Calculated properties

amorphous SiO2 with 4.1 OH per nm², band of the Si-O stretch of OH bonded to Si (the higher in wavenumber of 2 such; 2 modes per cell) at the reacting site after the step O-H* + Hf(NEtMe)4 → O-Hf(NEtMe)3* + HNEtMe, 1.5 nm² cell; r2SCAN+rVV10 (remark: such values missed their lab check in r2SCAN+rVV10; one small patch, and a learned potential made the glass; the product may have lower forms); lowest harmonic frequency in the band: 971 cm-1; upper end of the band's harmonic frequency range: 993 cm-1
β-Si₃N₄(0001) with OH and NH coverages of 6.0 and 6.0 nm⁻², band of the antisymmetric C-H stretch of CH3 bonded to Si (6 modes per cell) at the reacting site after the step O-H* + SiMe3(NMe2) → O-SiMe3* + HNMe2, 1.5 nm² cell; r2SCAN+rVV10 (remark: such values missed their lab check in r2SCAN+rVV10; the product may have lower forms); lowest harmonic frequency in the band: 3081 cm-1; upper end of the band's harmonic frequency range: 3101 cm-1
H/Si(111) (H-capped everywhere but the reacting site), band of the rock of BH3 bonded to Si (2 modes per cell) at the reacting site after the step B2H6(g) → BH3* + BH3(g) (at two neighbouring top atoms (bare Si and bare Si)), 1.2 nm² cell; r2SCAN+rVV10 (remark: the product may have lower forms); lowest harmonic frequency in the band: 582 cm-1; upper end of the band's harmonic frequency range: 601 cm-1
amorphous InGaZnO₄ surface model (OH coverage = 6.9 nm⁻²), band of the antisymmetric Si-Cl stretch of Cl bonded to Si (3 modes per cell) at the reacting site after the step O-H* + Si2Cl6 → O-Si(SiCl3)Cl2* + HCl (SiCl3 = trichlorosilyl), 1.2 nm² cell; r2SCAN+rVV10 (remark: such values missed their lab check in r2SCAN+rVV10; one small patch, and a learned potential made the glass; the product may have lower forms); lowest harmonic frequency in the band: 547 cm-1; upper end of the band's harmonic frequency range: 579 cm-1
AlN(10-10), with one OH on each top Al and one H on each top N, band of the antisymmetric Si-C stretch of CH3 bonded to Si (mixed with the rock of CH3 bonded to Si; 2 modes per cell) at the reacting site after the step O-H* + SiMe3(NMe2) → O-SiMe3* + HNMe2, 0.9 nm² cell; r2SCAN+rVV10 (remark: the product may have lower forms); lowest harmonic frequency in the band: 668 cm-1; upper end of the band's harmonic frequency range: 688 cm-1
Mo(110) with no preadsorbed species, band of the Si-H stretch of SiH bonded to three Mo (2 modes per cell) at the reacting site after the step Si2H6 → SiH3* + SiH3*, 1.1 nm² cell; r2SCAN+rVV10 (remark: such values missed their lab check in r2SCAN+rVV10; the product may have lower forms); lowest harmonic frequency in the band: 2190 cm-1; upper end of the band's harmonic frequency range: 2194 cm-1
Si0.5Ge0.5(100)-(2×1), with one H on each dimer atom, band of the rock of CH3 bonded to N (mixed with the rock of CH3 bonded to C; the higher in wavenumber of 2 such; 3 modes per cell) at the reacting site after the step Si-H* + Hf(NEtMe)4 → Si-Hf(NEtMe)3* + HNEtMe, 1.2 nm² cell; r2SCAN+rVV10 (remark: one random arrangement of the alloy; the product may have lower forms); lowest harmonic frequency in the band: 1229 cm-1; upper end of the band's harmonic frequency range: 1245 cm-1
hydroxylated α-Al2O3(0001), with 15.3 bridging OH per nm², band of the Hf-O stretch of O bonded to C and Hf (mixed with the motion of the slab's own bonds; skeletal bend at Al bonded to six O; 2 modes per cell) at the reacting site after the step O-H* + Hf(OMe)4 → O-Hf(OMe)3* + MeOH, 1.4 nm² cell; r2SCAN+rVV10 (remark: such values missed their lab check in r2SCAN+rVV10; the product may have lower forms; less sure, as it couples to atoms that were held); lowest harmonic frequency in the band: 421 cm-1; upper end of the band's harmonic frequency range: 451 cm-1
iridium(111) carrying a quarter monolayer of oxygen in fcc hollows, (2×2), band of the C-C stretch of CH bonded to two C and Ru (mixed with the bend of CH bonded to two C and Ru; the 2nd highest in wavenumber of 4 such; 5 modes per cell) at the reacting site after the step Ru(EtCp)2 → C14H17Ru* + H* (Ru(EtCp)2 dissociates at a C-H bond of an ethyl's CH3), 1.0 nm² cell; r2SCAN+rVV10 (remark: such values missed their lab check in r2SCAN+rVV10; the product may have lower forms); lowest harmonic frequency in the band: 1365 cm-1; upper end of the band's harmonic frequency range: 1412 cm-1
hydroxylated hexagonal La2O3(0001), with 10.0 OH per nm², band of the antisymmetric La-O stretch of OH bonded to three La (mixed with the bend of OH bonded to three La; 4 modes per cell), 1.2 nm² cell; r2SCAN+rVV10 (remark: such values missed their lab check in r2SCAN+rVV10; one of several forms of this termination; less sure, as it couples to atoms that were held); lowest harmonic frequency in the band: 360 cm-1; upper end of the band's harmonic frequency range: 397 cm-1; band position in the harmonic approximation with the electric vector perpendicular to the surface: 366 cm-1; ω_harm (E ∥ surface): 386 cm-1
hydroxylated (001) face of monoclinic-phase ZrO₂ with bridge-bonded OH at an areal density of 7.5 nm⁻², band of the O-H stretch of hydrogen-bonded OH bonded to two Zr (the higher in wavenumber of 2 such; 2 modes per cell) at the reacting site after the step O-H* + SiMe3(NMe2) → O-SiMe3* + HNMe2, 1.1 nm² cell; r2SCAN+rVV10 (remark: such values missed their lab check in r2SCAN+rVV10; the product may have lower forms); lowest harmonic frequency in the band: 3420 cm-1; upper end of the band's harmonic frequency range: 3451 cm-1
(0001)-oriented SiC (4H polytype) with one OH bonded to each uppermost silicon atom, band of the O-H stretch of weakly hydrogen-bonded OH bonded to Si (6 modes per cell) at the reacting site after the step O-H* + MoO2Cl2 → O-MoO2Cl* + HCl, 1.0 nm² cell; r2SCAN+rVV10 (remark: an idealized termination; the product may have lower forms); lowest harmonic frequency in the band: 3690 cm-1; upper end of the band's harmonic frequency range: 3724 cm-1
bare Ru(0001), band of the symmetric N-C stretch of CH3 bonded to N (5 modes per cell) at the reacting site after the step Ta(NMe2)5 → Ta(NMe2)4* + NMe2*, 1.0 nm² cell; r2SCAN+rVV10 (remark: such values missed their lab check in r2SCAN+rVV10; the product may have lower forms); lowest harmonic frequency in the band: 927 cm-1; upper end of the band's harmonic frequency range: 970 cm-1